Simulation summary

ωB97M-V/C-PCM//B3LYP-D4 with no outer waters and a literature proton hydration energy predicts that the 1e⁻ reduction of aqueous [MnF₂(H₂O)₄]⁺ (remark: the same calculation in ωB97M-V/SMD missed its lab check) has an E° vs SHE of 1.00 V. r²SCAN-D4/SMD//B3LYP-D4 with no outer waters and a literature proton hydration energy gives the aqueous half-reaction [Cu(C2H8N2)2(H2O)2]²⁺ + e⁻ ⇌ [Cu(C2H8N2)2]⁺ + 2 H2O (ligand, in any protonation state: ethylenediamine) (remark: the same calculation in ωB97M-V/SMD missed its lab check; the method's mean absolute error on like measurements is 0.26 V) an E° vs SHE of -0.52 V. PBE0-D3(BJ)/SMD//B3LYP-D4 with no outer waters and a literature proton hydration energy predicts that the aqueous half-reaction [RuO4] + e⁻ ⇌ [RuO4]⁻ (remark: the same calculation in ωB97M-V/SMD missed its lab check; the method's mean absolute error on like measurements is 0.38 V) has an E° vs SHE of 1.16 V. ωB97M-V/SMD//B3LYP-D4 with 12 explicit outer waters predicts that the aqueous [Ge(OH)₃(H₂O)₂]⁺/[Ge(OH)₃]⁻ redox couple (2 e⁻, 2 H₂O released on reduction) (remark: the method's mean absolute error on like measurements is 0.19 V) has an E° vs SHE of -0.50 V.